Simulation summary

crystal & symmetry & method & remark & mixing energy relative to NaCu3ZrSe2S2 and NaCu3ZrTe2S2 in the Cmm2 structure [meV per atom] \\
\hline
NaCu3ZrTeSeS2 & Cm & WC & doubtful: it includes the strain energy of another functional's geometry & -10.20 \\